Calculated properties

crystal	symmetry	system	theory	remark	result	expt.
TiO2	P42/nmc	at 16 GPa	PBEsol+U	-	harmonic mean of the directional hole effective masses 1.087 m_0	TiO2 (anatase, I41/amd) at ambient pressure: hole mass = 0.8 m_e
ordered Na0.5Li0.5C	Imm2	biaxial ε∥ = +3%, (010) plane	r²SCAN+D3(BJ)	-	harmonic mean of the directional hole effective masses 2.071 m_0; E(ε) − E(0) 4.856 meV/atom; mean in-plane normal stress in the tension-positive convention 1.686 GPa	-
ordered Sn0.25Si0.75O2	Pmm2	-2% axial strain in the [001] direction	PBE	-	harmonic mean of the directional hole effective masses 1.502 m_0; E(ε) − E(0) 5.681 meV/atom; stress along the uniaxial loading direction (positive for tension) -10.06 GPa	-
InGa2N3 (indium gallium nitride)	Cm	ε = -3% along [010], all other strain components zero	PBEsol	doubtful	harmonic mean of the directional hole effective masses 0.253 m_0	-
Y2Ga2AlInN6	P1	biaxial ε∥ = -0.8%, (001) plane	PBE	-	harmonic mean of the directional hole effective masses 1.540 m_0; E(ε) − E(0) 1.400 meV/atom; mean in-plane normal stress in the tension-positive convention -2.006 GPa	-
ScGa2AlO6 (scandium gallium aluminum oxide)	R3	-	PBE	doubtful	harmonic mean of the directional hole effective masses 2.038 m_0	-
ordered In0.5Al0.5Sb	P-4m2	-	revTPSS	-	harmonic mean of the directional hole effective masses 0.107 m_0	-
Sb2Se3	Pnma	+1.5% biaxial strain in the (100) plane	PBE+D3(BJ)	-	harmonic mean of the directional hole effective masses 0.456 m_0; E(ε) − E(0) 2.863 meV/atom; mean in-plane normal stress in the tension-positive convention 1.164 GPa	-